DFT results

PBEsol+U run on Ca3O7Ru2 [Cmc21] finished: highest polar longitudinal frequency = 693 cm-1
r²SCAN run on Ca2BiScO6 [P21/c] finished: highest polar longitudinal frequency = 686 cm-1
r²SCAN run on Mg2Zr5O12 [P-1] finished: highest polar longitudinal frequency = 761 cm-1
r2SCAN and HSE06 run on BaGd2O5Zn [Pnma] finished: highest polar longitudinal frequency = 593 cm-1